First-principles data

r2SCAN run on tetragonal Sn2Cu2Y in P4/nmm, (102) facet, terminated by Cu over Y finished: directionally averaged tensile surface stress = 1.0 N/m
r2SCAN run on tetragonal Sn2Ag2Sr in I4/mmm, (001) facet, terminated by a half layer of Ag over Sn finished: directionally averaged tensile surface stress = 0.7 N/m
r2SCAN run on NaInW2O8 in P2/c, (100) surface, ending in half a plane of Na over O finished: directionally averaged tensile surface stress = -0.8 N/m
r2SCAN run on orthorhombic Y3Ge5, (010) facet, terminated by Ge over Y finished: directionally averaged tensile surface stress = 0.8 N/m
r2SCAN run on monoclinic Cr3Se4, (100) facet, terminated by Cr over Se finished: directionally averaged tensile surface stress = 0.2 N/m
r2SCAN run on monoclinic MgP4 in P2_1/c, (100) facet, terminated by a half layer of Mg over P finished: directionally averaged tensile surface stress = -0.7 N/m
r2SCAN run on trigonal Ti4La5O15 in P-3c1, (0001) facet, terminated by La over 3 O finished: directionally averaged tensile surface stress = -1.0 N/m
r2SCAN run on half-Heusler BiPtEr, (110) facet, terminated by BiPtEr over BiPtEr finished: directionally averaged tensile surface stress = 1.3 N/m
r2SCAN run on monoclinic MoK2O3S in C2/m, (001) facet, terminated by S over O finished: directionally averaged tensile surface stress = 0.4 N/m
r2SCAN+rVV10 run on K2AuBi in Cmcm, (110) surface, ending in K over Bi finished: directionally averaged tensile surface stress = 0.2 N/m
r2SCAN run on cubic AuCu4Er in F-43m, (100) facet, terminated by a half layer of Au over 2 Cu finished: directionally averaged tensile surface stress = 0.8 N/m
r2SCAN+rVV10 run on cubic Cs3Sb, (100) facet, terminated by a half layer of Cs over CsSb (remark: The ionisation energy lies outside the usual range, so it may be wrong) finished: directionally averaged tensile surface stress = 0.3 N/m